Crystal & Space group & Case & Functional & Density of states N(E) averaged over approximately E$_F$ ± 0.2 eV [states/eV per atom] \\
\hline
TaRh$_2$Ga(110) surface & #123 & 8.1 Å thick film & DFT-r2SCAN & 0.700 \\